We ran r2SCAN on HSE06 geometries on Ga on As's site next to Ga on As's site in zinc-blende GaAs (F-43m) (charge -1, spin 1/2, about C1 symmetry, nucleus: Ga with 4 Ga at 2.37 to 2.53 Å, part of the defect, 3.59 Å from the atom with the most spin) (remark: sensitive to the k-mesh; rough, as it's sensitive to the k-mesh; the isotropic part lacks core polarization; in a test radical the isotropic part was over 25% off the all-electron value) and found that its ⁶⁹Ga isotropic hyperfine coupling is 2.29 MHz and its dipolar hyperfine coupling T(⁶⁹Ga) (A∥ = A_iso + 2T) is 6.33 MHz.

We ran r2SCAN+rVV10 on the etch step (*Si)(*SiH)2Si• + CF3I(g) → (*Si)(*SiH)2SiI + CF3(g) (the dangling bond taking I from CF3I) on slab of Si(110) whose top-layer atoms are each capped with one H (in-plane cell area of 1.25 nm²) (remark: its k-points omit Γ, so the gap may be too wide) and found that its computed electronic gap of the starting thin slab model, counting surface states is 1.21 eV and its computed HOMO–LUMO gap of the thin slab after the step (including surface states, any gaseous product removed) is 2.07 eV.

When the reaction of BCl₂I with HI to form BClI₂ and HCl in the gas phase is calculated with CCSD(T)//ωB97X-D3(BJ), the enthalpy change from reactants to products at 298 K is 20.6 kJ mol⁻¹.

We ran CCSD(T)//ωB97X-D3(BJ) on gaseous BMe2(OPh) (name: dimethyl(phenoxy)borane) (remark: not checked against measurements) and found that its IP_vert is 8.95 eV and its AIE is 8.46 eV.